We ran DFT (r2SCAN) on InCu3Se2 (C2/m) and found that its mean distance from the In site to its 20 nearest neighbours is 3.787 Å.